Simulation summary

Task: estimate the r2SCAN+rVV10 result for Sc,V-codoped polar orthorhombic Hf$_{0.5}$Zr$_{0.5}$O$_2$ (Pca2₁) with 9.38% Sc and 9.38% V on the cation sites (stress-free, one quasi-random Hf13Zr13Sc3V3O64 cell).
Answer: Born effective charge Z* of Sc (average) 4.08 e, Born effective charge Z* of Hf (average) 5.31 e, Born effective charge Z* of Zr (average) 5.38 e, Born effective charge Z* of V (average) 5.59 e and Born effective charge Z* of O (average) -2.62 e